Calculations on a neutral Mo vacancy (VMo) in cubic perovskite BaMoO$_3$ (Pm$\bar{3}$m, cubic) (35-atom host supercell) with DFT-r2SCAN yield a mean outward NN displacement Δr around the defect of 0.215 angstrom and a largest host-atom relaxation distance of 0.215 angstrom.
Calculations on a neutral Ge vacancy (VGe) (next to 3 Ge and 1 Si) in ordered Sn$_{0.375}$Si$_{0.125}$Ge$_{0.5}$ (Cm, monoclinic) (-0.5% biaxial strain in the (11$\bar{2}$0) plane of the ordered structure, 32-atom supercell) with DFT-PBE yield a mean outward NN displacement Δr around the defect of -0.323 angstrom and a largest host-atom relaxation distance of 0.669 angstrom.
With DFT-PBEsol, we obtain for neutral antisite Sb on the Cu sublattice (SbCu) in La$_2$PdCuSb$_4$ (P$\bar{4}$m2, tetragonal) (32-atom host supercell) a mean outward NN displacement Δr around the defect of 0.321 angstrom and a largest host-atom relaxation distance of 0.386 angstrom.
With PBE+D3(BJ), we obtain for a neutral Zr vacancy (VZr) in Hf$_2$ZrSe$_6$ (P$\bar{3}$m1, trigonal) (36-atom host supercell) a mean outward NN displacement Δr around the defect of -0.099 angstrom and a largest host-atom relaxation distance of 0.115 angstrom.
With DFT-PBE, we obtain for neutral antisite Al on the Sb sublattice (AlSb) in InAlSbBi (R3m, rhombohedral) (28-atom host supercell) a mean outward NN displacement Δr around the defect of -0.123 angstrom and a largest host-atom relaxation distance of 0.171 angstrom.
Calculations on a neutral Se vacancy (VSe) in defect chalcopyrite CdGa$_2$Se$_4$ (35-atom host supercell) with DFT-r2SCAN yield a mean outward NN displacement Δr around the defect of -0.157 angstrom and a largest host-atom relaxation distance of 0.644 angstrom.
Calculations on a neutral Au vacancy (VAu) in Fe$_2$Ni$_2$AuCu (Pm, monoclinic) (36-atom host supercell) with DFT-PBE yield a mean outward NN displacement Δr around the defect of -0.068 angstrom and a largest host-atom relaxation distance of 0.134 angstrom.
With DFT-PBE, we obtain for a neutral O vacancy (site 1 of 7) in Mg3Zn4O7 (R3m) (42-atom cell) a mean outward NN displacement Δr around the defect of -0.124 angstrom and a largest host-atom relaxation distance of 0.172 angstrom.
Calculations on a neutral W vacancy in TaWSi4 (C2/m) (36-atom cell) with DFT-r2SCAN yield a mean outward NN displacement Δr around the defect of -0.042 angstrom and a largest host-atom relaxation distance of 0.095 angstrom.
Calculations on a neutral Pt vacancy in 1T-PtSe2 (P-3m1) (under -1.5% of biaxial strain in the (0001) plane, 27-atom cell) with PBE+D3(BJ) yield a mean outward NN displacement Δr around the defect of -0.017 angstrom and a largest host-atom relaxation distance of 0.042 angstrom.
Calculations on neutral antisite P on the Ge sublattice (PGe) in chalcopyrite-type ZnGeP$_2$ (32-atom host supercell) with DFT-PBE yield a mean outward NN displacement Δr around the defect of -0.042 angstrom and a largest host-atom relaxation distance of 0.054 angstrom.
With PBE+D3(BJ), we obtain for neutral antisite Se on the Sn sublattice (SeSn) in TiSnS$_3$Se (P3m1, trigonal) (24-atom host supercell) a mean outward NN displacement Δr around the defect of -0.030 angstrom and a largest host-atom relaxation distance of 0.037 angstrom.
With PBE+D3(BJ), we obtain for neutral antisite Se on the S sublattice (SeS) (site 2 of 7) in ordered MoSe$_{0.25}$S$_{1.75}$ (Cm, monoclinic) (24-atom host supercell) a mean outward NN displacement Δr around the defect of 0.026 angstrom and a largest host-atom relaxation distance of 0.038 angstrom.
Calculations on neutral antisite In on the Sb sublattice (InSb) in ordered In$_{0.5}$Al$_{0.5}$P$_{0.5}$Sb$_{0.5}$ (Pmm2, orthorhombic) (32-atom host supercell) with DFT-r2SCAN yield a mean outward NN displacement Δr around the defect of -0.027 angstrom and a largest host-atom relaxation distance of 0.411 angstrom.
Calculations on a neutral N vacancy (VN) (site 1 of 4) in ordered W$_{0.5}$Mo$_{0.5}$N (P3m1, trigonal) (32-atom host supercell) with DFT-PBE yield a mean outward NN displacement Δr around the defect of -0.027 angstrom and a largest host-atom relaxation distance of 0.033 angstrom.
With DFT-PBEsol, we obtain for a neutral Ni vacancy in PtNiSi2 (Pmc21) (32-atom cell) a mean outward NN displacement Δr around the defect of -0.065 angstrom and a largest host-atom relaxation distance of 0.182 angstrom.